Compound; Space group; Case; Functional; Remark; Result; measured
(112̄0) Sc₄SnC₂Se surface; P6̄m2, No. 187; 3.4 Å slab; hybrid DFT (HSE06); doubtful; electron affinity χ 2.93 eV; -
Cs₃CdBr₅; I4/mcm, No. 140; aluminum-for-cadmium substitution, 1/4 substitution; DFT-PBEsol; -; substitutional energy 0.92 eV; -
WP₄; C2/c, No. 15; -; DFT-PBEsol; -; atomic volume 16.0 Å^3/atom; -
Hf3ZrSe6Te2; P2/m; -; r²SCAN+D3(BJ); -; "unit-cell edge length a 6.597 Å; lattice constant b 3.796 Å; c-axis lattice parameter 12.87 Å"; -
(110) Mn₃Co₅Ni₂ surface; P4/mmm, No. 123; 3.4 Å slab; DFT (r2SCAN); not the ground state; WF 4.42 eV; -
NbPtSi; Pnma, No. 62; zinc-for-platinum substitution, 1/8 substitution; AM05; -; N(E) within ~0.4 eV of EF 0.507 states/eV per atom; -
MgZrTiO5; Cmc21; -; hybrid DFT (HSE06); -; "unit-cell edge length a 3.806 Å; lattice constant b 10.03 Å; c-axis lattice parameter 10.31 Å"; -
(110) Mn₃FeNi₂ surface; P4/mmm, No. 123; 8.1 Å slab; PET-OMat-S (machine-learned potential); -; E_surf 1.96 J/m^2; -
tantalum tetratelluride (TaTe₄); C2/c, No. 15; silver-for-tantalum substitution, 1/6 substitution; hybrid DFT (HSE06); -; "calculated largest gap near EF 0.311 eV; calculated HOMO-LUMO gap 0.311 eV"; undoped TaTe4 (phase not stated): band gap 0 eV (metallic, no gap)
RhPt2Cu5; I4/mmm; -; DFT (r2SCAN); -; N(E) within ~0.4 eV of EF 0.805 states/eV per atom; -
TlPdF3; Pm-3m; neutral Tl vacancy, 40-atom cell; hybrid DFT (HSE06); -; N(E) within ~0.4 eV of EF 0.207 states/eV per atom; -
(100) Ca₂GeP₂ surface; Cmc2₁, No. 36; 5.7 Å slab; mTASK; doubtful; WF 2.77 eV; -
AgCu₅; P4/mmm, No. 123; -; N12; -; N(E) within ~0.4 eV of EF 0.276 states/eV per atom; -
Cu₂Ga₂Te₃S; C2, No. 5; -; mBJ; -; CBM effective mass 0.16 m0; -
CaLa2Cu4Si4; Immm; neutral La vacancy, 33-atom cell; HSEsol; -; N(E) within ~0.4 eV of EF 0.359 states/eV per atom; -
In2HfCl2Br4; C2/m; -; HISS; -; calculated band gap Eg 4.04 eV; -